Simulation summary

## La2Pd2Pt6Sb (space group Amm2)
DFT-r2SCAN results
shortest Pt–Sb bond length: 2.47 angstrom
shortest Pd–Sb bond length: 2.53 angstrom
NN Pt–Pt separation: 2.69 angstrom
shortest La–Pt bond length: 2.99 angstrom

## CsCdNpSe3 (space group Cmcm, No. 63)
r²SCAN+rVV10 results
shortest Cd–Se bond length: 2.60 angstrom
shortest Np–Se bond length: 2.97 angstrom
shortest Cs–Se bond length: 3.60 angstrom

## Cs3VCl6·4H2O (space group Immm, No. 71)
r²SCAN+U results
ΔH_f: -1.5 eV per atom

## LiAc4AuO8 (space group Cmmm, No. 65)
r²SCAN shifted to the HSE06 gap results
static index of refraction (electronic only): 2.05
optical permittivity ε_opt: 4.19
RI at 589 nm: 2.09
long-wavelength Δn: 0.130
birefringence Δn at 589 nm: 0.152
Abbe number: 29

## LiGaPaBr6 (space group P-31c, No. 163)
r²SCAN+rVV10 results
density-of-states mass of conduction electrons: 16 m₀
N_c at 300 K: 1.6e+21 cm^-3
gap to the next-higher conduction band in the same spin channel: 0.00 eV
energy of the opposite-spin conduction band minimum above the CBM: 0.40 eV
m*_DOS,h: 22 m₀
effective valence band density of states (300 K): 2.5e+21 cm^-3

## Hf2Mn (space group Cmcm, No. 63)
DFT-r2SCAN results
average atomic basin volume of hafnium from Bader analysis: 20.1 Å^3
average atomic basin volume of manganese from Bader analysis: 19.0 Å^3

## Sc2Ru5GaB2 (space group P4/mbm)
DFT-r2SCAN results
average volume per atom: 13 Å³/atom

## Zr2Nb3Ru (space group P63/mmc, No. 194)
DFT-r2SCAN results
real part of the dielectric function at 633 nm: -9.2
ε″(633 nm): 31

## Fr2RbSbBr6 (space group Fm-3m, No. 225)
r²SCAN+rVV10 results
highest Br NQR frequency: 77.0 MHz

## Mg8Ni2In3 (space group Cmmm, No. 65)
DFT-r2SCAN results
average Bader charge of Mg: 1.41 e
average Bader charge of Ni: -3.24 e
average Bader charge of In: -1.59 e

## Ca2P2O7·2H2O (space group P-1, No. 2)
DFT-r2SCAN results
stiffness matrix element C24: 8.1 GPa
stiffness matrix element C25: -2.3 GPa
stiffness matrix element C26: 11.3 GPa
stiffness matrix element C34: -7.6 GPa
stiffness matrix element C35: 5.1 GPa
stiffness matrix element C36: 1.7 GPa

## Ca2Pt3GaAl4 (space group P-4m2)
DFT-r2SCAN results
density of states at the Fermi energy including spin-orbit interaction: 0.43 per eV per atom

## Tl2SnI4 (space group Cmmm)
r²SCAN+rVV10 shifted to the HSE06 gap results
static index of refraction (electronic only): 2.36
optical permittivity ε_opt: 5.56
RI at 589 nm: 2.56
long-wavelength Δn: 0.018
birefringence Δn at 589 nm: 0.034
absorption threshold for vertical transitions at α = 1 μm⁻¹: 3.04 eV

## Zr4NbIn3 (space group I4/mcm, No. 140)
DFT-r2SCAN results
Zr 4d PDOS at E_F (states/eV/Zr atom): 0.72
Nb 4d PDOS at E_F (states/eV/Nb atom): 0.76
In 5s PDOS at E_F (states/eV/In atom): 0.011
In 5p PDOS at E_F (states/eV/In atom): 0.21

## CeZnSi (space group P-6m2)
DFT-r2SCAN results
net magnetization: 0.0 μB per atom

## TiFePd4 (space group Cmmm, No. 65)
DFT-r2SCAN results
electronic density of states at the Fermi level N(E_F): 0.56 per eV per atom